Calculated properties

According to PBEsol, orthorhombic MgZnS2 (Pmc21, no. 26) has a volume of 20.8 Å³ per atom.
According to PET-OMat-S (machine-learned potential), rhombohedral Ti2SnN (R3m, no. 160) has a bulk modulus of 144 GPa.
According to PBEsol, hexagonal RuNi2Cu (P-6m2, no. 187) has a bulk modulus of 231 GPa.
According to r2SCAN+rVV10, MgCd5S6 (Cm) (-3.6% biaxial strain in the (010) plane) has a volume of 23.8 Å³ per atom.